Simulation summary

- GaAlO3 (R32), +1% biaxial strain in the (0001) plane: PET-OMAD-S (machine-learned potential) volume per atom 9.3 A^3/atom
- cubic tantalum(IV) carbide: PBE B_0 326 GPa; vs experiment: bulk modulus = 283 GPa (rock salt, single crystal, from measured single-crystal elastic constants)
- zirconium disulphide (P2₁/c), under biaxial strain of +2.4% in the (001) plane: HSE06@PBE calculated band gap 1.73 eV; vs experiment: unstrained ZrS2 (P-3m1): band gap = 1.82 eV
- Sn2S2SeTe (P3m1), +2% biaxial strain in the (0001) plane: PBE+D3(BJ) volume per atom 25.5 A^3/atom
- ordered Zr₀.₂₅Ti₀.₇₅O₂ (P4̄m2), under uniaxial strain of +3% in the [001] direction: rigid-ion Morse (force field) strain energy 5.449 meV/atom, uniaxial stress (tension positive) 4.647 GPa
- In₂GaAlS₅O (Cm), under uniaxial strain of -3.6% in the [010] direction: r2SCAN (remark: doubtful) hole effective mass (harmonic mean over directions) 0.632 m0
- AuCo₄In₃ intermetallic (P6̄m2): PBEsol magnetic moment per atom 0.85 μ_B/atom
- barium strontium ruthenium oxide BaSrRu₂O₆ (Amm2): PBE volume per atom 12.9 A^3/atom